r2SCAN on HSE06 geometries predicts that a defect pair of a vacant gallium site and an indium substitutional on gallium in monoclinic Ga₂O₃ (charge -1, spin 1, on the Ga site with 4 O at a mean 1.84 Å and the Ga site with 6 O at a mean 2.00 Å, about Cs symmetry, nucleus: O with 4 Ga at 1.87 to 2.10 Å, 9.73 Å from the atom with the most spin, mean of 2 alike) (remark: in a test radical the isotropic part was over 25% off the all-electron value) has an isotropic hyperfine parameter a for ¹⁷O of -2.78 MHz and a ¹⁷O dipolar hyperfine coupling T (A∥ = a_iso + 2T) of -3.02 MHz.
PBEsol on HSE06 geometries gives a defect pair of a silicon substitutional on germanium and a nitrogen substitutional on oxygen in rutile GeO₂ in #136 (charge 0, spin 1/2, about C2v symmetry, nucleus: O with 3 Ge at 1.87 to 1.90 Å, 2.88 Å from the atom with the most spin, mean of 2 alike) an isotropic hyperfine parameter a for ¹⁷O of 2.42 MHz, a ¹⁷O dipolar hyperfine coupling T (A∥ = a_iso + 2T) of 0.29 MHz, an e²qQ/h for ¹⁷O of 7.57 MHz and a net spin within the atom's Voronoi cell of -0.003 electrons.
PBEsol on HSE06 geometries gives Si on Hf's site next to interstitial O in HfZrO4 in Pc (polar orthorhombic phase, Hf and Zr in alternate (001) planes, charge -1, spin 1/2, about C1 symmetry, nucleus: O with 1 O at 1.98 Å, 1 Hf at 2.04 Å and 2 Zr at 2.16 to 2.20 Å, 1.98 Å from the atom with the most spin) (remark: this charge is never the stable one) an isotropic hyperfine parameter a for ¹⁷O of -41.2 MHz, a ¹⁷O dipolar hyperfine coupling T (A∥ = a_iso + 2T) of -67.4 MHz, an e²qQ/h for ¹⁷O of -5.61 MHz and a net spin within the atom's Voronoi cell of 0.422 electrons.
DD-PBE0 on HSE06 geometries predicts that Cr on Mg's site in MgO in Fm-3m (charge +2, spin 1, about C2h symmetry, nucleus: O with 1 Cr at 1.98 Å and 5 Mg at 2.12 to 2.27 Å, 1.98 Å from the atom with the most spin, mean of 2 alike) has an isotropic hyperfine parameter a for ¹⁷O of 0.19 MHz, a ¹⁷O dipolar hyperfine coupling T (A∥ = a_iso + 2T) of 2.78 MHz, an e²qQ/h for ¹⁷O of -3.37 MHz and a net spin within the atom's Voronoi cell of 0.025 electrons.
DFT-HSE06 gives Ni on Ti's site in anatase TiO2 in I41/amd (charge +2, spin 1, about C2 symmetry, nucleus: O with 1 Ni at 1.84 Å and 2 Ti at 2.16 to 2.37 Å, with the most spin, mean of 2 alike) (remark: a lower, rearranged state exists) an isotropic hyperfine parameter a for ¹⁷O of -30.7 MHz, a ¹⁷O dipolar hyperfine coupling T (A∥ = a_iso + 2T) of -66.2 MHz, an e²qQ/h for ¹⁷O of -12.9 MHz, an EFG asymmetry (Vxx − Vyy)/Vzz of 0.88, a net spin within the atom's Voronoi cell of 0.934 electrons and a s-orbital spin population in the atom's PAW sphere of 0.014 electrons.
DFT-HSE06 gives a defect pair of an indium substitutional on zinc and a silver substitutional on zinc in wurtzite ZnO in #186 (charge +1, spin 1/2, about C1 symmetry, nucleus: O with 3 Zn at 1.97 to 1.98 Å and 1 Ag at 2.19 Å, 2.19 Å from the atom with the most spin) an isotropic hyperfine parameter a for ¹⁷O of -45.5 MHz, a ¹⁷O dipolar hyperfine coupling T (A∥ = a_iso + 2T) of -30.5 MHz, an e²qQ/h for ¹⁷O of -3.04 MHz, an EFG asymmetry (Vxx − Vyy)/Vzz of 0.16, a net spin within the atom's Voronoi cell of 0.181 electrons and a s-orbital spin population in the atom's PAW sphere of 0.007 electrons.
PBEsol on HSE06 geometries predicts that a defect pair of a tungsten substitutional on hafnium and an aluminum substitutional on hafnium in monoclinic HfO₂ in #14 (charge -1, spin 1, about C1 symmetry, nucleus: O with 2 Hf at 2.04 to 2.11 Å and 1 W at 2.08 Å, 2.08 Å from the atom with the most spin) has an isotropic hyperfine parameter a for ¹⁷O of 2.72 MHz, a ¹⁷O dipolar hyperfine coupling T (A∥ = a_iso + 2T) of -2.86 MHz, an e²qQ/h for ¹⁷O of -2.63 MHz and a net spin within the atom's Voronoi cell of 0.089 electrons.
r2SCAN on HSE06 geometries gives a defect pair of a silicon substitutional on yttrium and a nitrogen substitutional on oxygen in cubic Y₂O₃ in #206 (charge +3, spin 1/2, on the Y site with 6 O at a mean 2.28 Å, about C1 symmetry, nucleus: O with 4 Y at 2.22 to 2.35 Å, 3.12 Å from the atom with the most spin) (remark: in a test radical the isotropic part was over 25% off the all-electron value) an isotropic hyperfine parameter a for ¹⁷O of -2.02 MHz and a ¹⁷O dipolar hyperfine coupling T (A∥ = a_iso + 2T) of -1.57 MHz.
DD-PBE0 on HSE06 geometries gives a ruthenium substitutional on zirconium in baddeleyite (ZrO₂) (charge -3, spin 1/2, about C1 symmetry, nucleus: O with 1 Ru at 1.98 Å and 2 Zr at 1.98 to 2.08 Å, 1.98 Å from the atom with the most spin) (remark: this charge is never the stable one) an isotropic hyperfine parameter a for ¹⁷O of -1.57 MHz, a ¹⁷O dipolar hyperfine coupling T (A∥ = a_iso + 2T) of -9.45 MHz, an e²qQ/h for ¹⁷O of -2.13 MHz and a net spin within the atom's Voronoi cell of 0.062 electrons.
PBEsol on HSE06 geometries predicts that a defect pair of a zirconium substitutional on aluminum and a magnesium substitutional on aluminum in alpha-Al₂O₃ in #167 (charge +1, spin 1/2, about C1 symmetry, nucleus: O with 3 Al at 1.84 to 2.02 Å and 1 Mg at 2.37 Å, with the most spin) has an isotropic hyperfine parameter a for ¹⁷O of -25.9 MHz, a ¹⁷O dipolar hyperfine coupling T (A∥ = a_iso + 2T) of -67.8 MHz, an e²qQ/h for ¹⁷O of -6.49 MHz and a net spin within the atom's Voronoi cell of 0.436 electrons.
PBEsol on HSE06 geometries gives a defect pair of a zirconium substitutional on silicon and a germanium substitutional on silicon in α-quartz SiO₂ (charge -1, spin 1/2, about C1 symmetry, nucleus: O with 1 Si at 1.61 Å, 1 Ge at 1.95 Å and 1 Zr at 2.57 Å, 1.95 Å from the atom with the most spin) (remark: a lower, rearranged state exists) an isotropic hyperfine parameter a for ¹⁷O of -123 MHz, a ¹⁷O dipolar hyperfine coupling T (A∥ = a_iso + 2T) of -24.0 MHz, an e²qQ/h for ¹⁷O of 3.82 MHz and a net spin within the atom's Voronoi cell of 0.160 electrons.
DD-PBE0 on HSE06 geometries gives a zinc substitutional on lanthanum in hexagonal La₂O₃ (charge +1, spin 1, about Cs symmetry, nucleus: O with 5 La at 2.70 to 2.78 Å and 4 O at 2.95 to 3.11 Å, with the most spin, mean of 2 alike) (remark: a lower, rearranged state exists) an isotropic hyperfine parameter a for ¹⁷O of -19.1 MHz, a ¹⁷O dipolar hyperfine coupling T (A∥ = a_iso + 2T) of -62.2 MHz, an e²qQ/h for ¹⁷O of -15.7 MHz and a net spin within the atom's Voronoi cell of 0.877 electrons.
DD-PBE0 on HSE06 geometries gives a defect pair of interstitial hydrogen and an aluminum substitutional on silicon in hafnon (HfSiO₄) (charge +1, spin 1/2, about C1 symmetry, nucleus: O with 1 Al at 1.81 Å and 2 Hf at 2.20 to 2.33 Å, with the most spin) an isotropic hyperfine parameter a for ¹⁷O of -50.2 MHz, a ¹⁷O dipolar hyperfine coupling T (A∥ = a_iso + 2T) of -127 MHz, an e²qQ/h for ¹⁷O of -14.7 MHz and a net spin within the atom's Voronoi cell of 0.850 electrons.
PBEsol on HSE06 geometries gives a bromine substitutional on oxygen in bixbyite In₂O₃ (charge +2, spin 1/2, about C1 symmetry, nucleus: O with 4 In at 2.12 to 2.25 Å, 2.69 Å from the atom with the most spin) an isotropic hyperfine parameter a for ¹⁷O of -4.79 MHz, a ¹⁷O dipolar hyperfine coupling T (A∥ = a_iso + 2T) of -12.1 MHz, an e²qQ/h for ¹⁷O of -2.21 MHz and a net spin within the atom's Voronoi cell of 0.073 electrons.
r2SCAN on HSE06 geometries gives a technetium substitutional on tin in rutile SnO₂ in #136 (charge +1, spin 1, about C2h symmetry, nucleus: O with 3 Sn at 2.05 to 2.08 Å, 3.79 Å from the atom with the most spin, mean of 4 alike) (remark: in a test radical the isotropic part was over 25% off the all-electron value) an isotropic hyperfine parameter a for ¹⁷O of -4.97 MHz and a ¹⁷O dipolar hyperfine coupling T (A∥ = a_iso + 2T) of -0.67 MHz.